{"formula": "MgSc4S7", "sg": "Cm, No. 8", "xc": "r2SCAN+rVV10", "magnetic moment [Bohr magnetons per atom]": 0.00}
{"formula": "Nb3BeC", "sg": "Cmcm", "xc": "DFT (r2SCAN)", "magnetic moment [Bohr magnetons per atom]": 0.00}
{"formula": "Sm3CuGeS7", "sg": "P63, No. 173", "xc": "r2SCANh", "remark": "4f moments left out", "magnetic moment [Bohr magnetons per atom]": 0.00}
{"formula": "V2AgN", "sg": "P63/mmc, No. 194", "xc": "DFT (r2SCAN)", "magnetic moment [Bohr magnetons per atom]": 0.00}
{"formula": "Bi2ZnB2O7", "sg": "Pba2, No. 32", "xc": "DFT (r2SCAN)", "magnetic moment [Bohr magnetons per atom]": 0.00}
{"formula": "Nb2PdAl3", "sg": "P63/mmc, No. 194", "xc": "DFT (r2SCAN)", "magnetic moment [Bohr magnetons per atom]": 0.00}
{"formula": "Mn5VO8", "sg": "P-1, No. 2", "xc": "r2SCAN+U", "remark": "the magnetic order is undecided", "magnetic moment [Bohr magnetons per atom]": 0.29}
{"formula": "Sr2As2O7", "sg": "C2/m, No. 12", "xc": "DFT (r2SCAN)", "magnetic moment [Bohr magnetons per atom]": 0.00}
{"formula": "Mg2VF6", "sg": "P42/mnm, No. 136", "xc": "r2SCAN+U", "remark": "the magnetic order is undecided", "magnetic moment [Bohr magnetons per atom]": 0.33}
{"formula": "alpha-La3Al11", "xc": "DFT (r2SCAN)", "magnetic moment [Bohr magnetons per atom]": 0.00}
{"formula": "Ti4GaC2", "sg": "P63/mmc, No. 194", "xc": "DFT (r2SCAN)", "magnetic moment [Bohr magnetons per atom]": 0.00}
{"formula": "GdZrCo4B4", "sg": "P4/mmm, No. 123", "xc": "DFT (r2SCAN)", "magnetic moment [Bohr magnetons per atom]": 0.00}
{"formula": "Pr2CF2", "sg": "P-3m1, No. 164", "xc": "HSE06+D3", "remark": "4f moments left out", "magnetic moment [Bohr magnetons per atom]": 0.00}
{"formula": "Ni6GeSb", "sg": "P-6m2, No. 187", "xc": "DFT (r2SCAN)", "magnetic moment [Bohr magnetons per atom]": 0.00}
{"formula": "CeTh3O8", "sg": "R-3m, No. 166", "xc": "DFT (r2SCAN)", "magnetic moment [Bohr magnetons per atom]": 0.00}
{"formula": "Cd6MnO8", "sg": "Fm-3m, No. 225", "xc": "DFT (r2SCAN)", "magnetic moment [Bohr magnetons per atom]": 0.00}
{"formula": "TiGe2O6", "sg": "P42/mnm", "xc": "r2SCAN+U+rVV10", "magnetic moment [Bohr magnetons per atom]": 0.00}
{"formula": "Sr4ZrTi3O12", "sg": "I4mm", "xc": "hybrid DFT (HSE06)", "magnetic moment [Bohr magnetons per atom]": 0.00}
{"formula": "Rb3Au3P2", "sg": "R-3m, No. 166", "xc": "r2SCAN+rVV10", "magnetic moment [Bohr magnetons per atom]": 0.00}
{"formula": "Cu2ZnSnTe2S2", "sg": "C2", "xc": "hybrid DFT (HSE06)", "magnetic moment [Bohr magnetons per atom]": 0.00}
{"formula": "RbH2I3O9", "sg": "P1, No. 1", "xc": "HSE06+D3", "magnetic moment [Bohr magnetons per atom]": 0.00}
{"formula": "Ge2Se3", "sg": "R-3m, No. 166", "xc": "rev-vdW-DF2", "magnetic moment [Bohr magnetons per atom]": 0.00}
{"formula": "LaMgGaO4", "sg": "Pnma, No. 62", "xc": "DFT (r2SCAN)", "magnetic moment [Bohr magnetons per atom]": 0.00}
{"formula": "ordered In0.5Al0.5P", "sg": "P-4m2, No. 115", "xc": "DFT (r2SCAN)", "magnetic moment [Bohr magnetons per atom]": 0.00}